crystal	space group	system	measured	theory	result
GaAtBr	P1, #1	-	-	r²SCAN shifted to the HSE06 gap + SOC	calculated E_onset − E_g 0.18 eV; absorption threshold for vertical transitions at α = 10 μm⁻¹ 2.53 eV; direct optical absorption coefficient α at λ = 589 nm 2.2 per μm; limiting efficiency of a 0.5-micrometre-thick solar cell based on the direct absorption spectrum 22.2 %
Ba2SnN2	Cmce, #64	-	-	DFT-r2SCAN	total DOS at the Fermi energy calculated with SOC 0.07 per eV per atom
BaRhRuO6	P312, #149	-	-	r²SCAN + SOC	orbital moment μ_L of Rh for spins parallel to the c axis 0.036 μ_B; orbital moment μ_L of Ru for spins parallel to the c axis -0.031 μ_B; Rh orbital moment for magnetization along [1 −1 0] 0.049 μ_B; Ru orbital moment for magnetization along [1 −1 0] -0.029 μ_B
Heusler Pd2TiSn	Fm-3m	-	-	DFT-r2SCAN	bare conduction-electron plasma energy E_p 3.75 eV; first (lowest) plasmon energy 13.27 eV; absorptance averaged over the solar spectrum in the opaque limit 51 %; T_lum (film thickness 10 nm) 23 %; mean imaginary part of the interband dielectric function from 800 to 2500 nm 22
CsRbNaAs	P6_3mc, #186	-	-	r²SCAN+rVV10 shifted to the HSE06 gap	n_o(589 nm) 3.30; refractive index along the c axis at 589 nm 3.16
Na2CeI6	R-3, #148	-	-	r²SCAN+rVV10	avg. Bader charge (Na) 0.86 e; avg. Bader charge (Ce) 1.87 e; avg. Bader charge (I) -0.60 e
Sr3CuAg	C2/m, #12	-	-	DFT-r2SCAN	width of the photon-energy range with hyperbolic dispersion 0.00 eV; mean imaginary part of the interband dielectric function from 800 to 2500 nm 32
La8RuZn2	C2/m	-	-	DFT-r2SCAN	intraband plasma frequency 2.43 eV; RMS Fermi velocity 2.48 ×10⁵ m/s; ρ·λ 22.5 ×10⁻¹⁶ Ω m²; lowest plasma frequency ω_p 2.30 eV; ω_p,max 2.57 eV; resistivity scaling figure of merit ρλ for the best axis 20.9 ×10⁻¹⁶ Ω m²
BaAg2Al4	Cmmm, #65	-	-	DFT-r2SCAN	imaginary part of the interband dielectric function at 3 eV 13; imaginary part of the interband dielectric function at 5 eV 2.4
KCdInCl4	P2_1/m, #11	-	-	r²SCAN+rVV10	avg. Bader charge (K) 0.86 e; avg. Bader charge (Cd) 1.11 e; avg. Bader charge (In) 0.83 e; avg. Bader charge (Cl) -0.70 e
ZrTi3Sb2	Pmc21	-	-	DFT-r2SCAN	per-atom electron population of the occupied Sb(5p) states 3.7; antimony 5p band centre (filled states only, Fermi level at zero) -3.96 eV
TaO2Br	Cmcm, #63	-	-	r²SCAN+rVV10	size of the Br NMR quadrupolar coupling C_Q 195 MHz; highest zero-field quadrupole resonance frequency of the Br nuclei 98.9 MHz
CaCl2·H2O	Pnma	-	-	r²SCAN+rVV10	⟨V_Bader⟩(Ca) 12.8 Å³; ⟨V_Bader⟩(O) 15.1 Å³; ⟨V_Bader⟩(H) 2.0 Å³; ⟨V_Bader⟩(Cl) 28.7 Å³
CoGaF5	C2/c, #15	-	-	DFT-HSE06	max abs(m) in Co atomic spheres 2.62 μ_B
Ca3PtSn3Ge2	P-62m, #189	Sn-119 Moessbauer spectrometry	-	DFT-r2SCAN	Sn Mössbauer isomer shift with respect to CaSnO3 or SnO2 2.14 mm/s; quadrupole splitting (QS) at the Sn site 0.96 mm/s; main component V_zz of the EFG tensor at Sn -11.6 ×10²¹ V/m²; η of the EFG at Sn 0.08
TaRh6Pt5	Cmmm, #65	-	-	DFT-r2SCAN	d_NN(Rh–Pt) 2.67 Å; d_NN(Ta–Rh) 2.71 Å; Pt–Pt nearest-neighbor distance 2.72 Å
Y6AsTe3Se2	C2/m, #12	-	-	r²SCAN+rVV10	elastic stiffness C11 124 GPa; elastic stiffness C12 41.4 GPa; elastic stiffness C13 54.8 GPa; elastic stiffness C22 125 GPa; elastic stiffness C23 55.8 GPa; elastic stiffness C33 114 GPa
Y2MgPd2	P4/mbm, #127	-	-	DFT-r2SCAN	B_0 81 GPa
Ta3As	I-4, #82	-	-	DFT-r2SCAN	L* value 78; redness (a*) 1; CIELAB b* (+ yellow, − blue) 1; chroma in the CIE L*a*b* colour space 1
CsNO3	Pmmn, #59	-	CsNO3 (P31): bulk modulus = 19.2 GPa	DFT-r2SCAN	B_0 20 GPa
Cs2As2O5	P1, #1	-	-	DFT-HSE06	calculated bandgap energy 5.29 eV
IrPtSi4	I4_1/amd, #141	-	-	DFT-r2SCAN	d_NN(Ir–Si) 2.46 Å; d_NN(Pt–Si) 2.49 Å
Y4SiTeSe2	P2/m, #10	-	-	r²SCAN+rVV10	⟨V_Bader⟩(Y) 16.3 Å³; ⟨V_Bader⟩(Si) 34.5 Å³; ⟨V_Bader⟩(Te) 38.1 Å³; ⟨V_Bader⟩(Se) 32.9 Å³
Bi3SeBr7	P3m1, #156	-	-	r²SCAN+rVV10	hole eff. mass (ab plane) 2.7 m0; hole eff. mass (c direction) 8.1 m0